Computed values

1. Hf-Cr-Al compound HfCrAl₄ (No. 51), (001) slab, thickness t = 6.6 Å: r2SCAN net magnetic moment 0.5 μB/atom
2. SrAuBi (F-43m), (110) surface, 5.0 Å film: PBEsol ionization energy 2.9 eV
3. Co₂ScBSi (No. 107), (100) slab, thickness t = 5.4 Å: vdW-DF2 (remark: doubtful: it includes the strain energy of another functional's geometry) surface energy 2.1 J/m2
4. magnesium telluride MgTe₂ (No. 58), (010) slab, thickness t = 17.6 Å: PBEsol calculated smallest direct gap 0.610 eV
5. Sr2ZnPBi (P-1), Sb substituting for Bi, 1 in 6: PBEsol calculated widest gap near the Fermi level 0.247 eV, calculated gap between filled and empty levels 0.247 eV
6. Ge6SnTe8 (R-3), sheet, 2 layers: LDA (remark: doubtful: the gap is so narrow that the bands may be crossed or inverted) calculated smallest direct gap 0.305 eV
7. epsilon-Fe2N-type W₂C, Cd_{W} center, 1 out of 18: LDA density of states within about 0.4 eV of the Fermi level 0.490 states/eV per atom
8. Zr-Sn compound Zr₂Sn (No. 139): GAM density of states within about 0.2 eV of the Fermi level 0.704 states/eV per atom, mean Fermi velocity 2.774 10⁵ m/s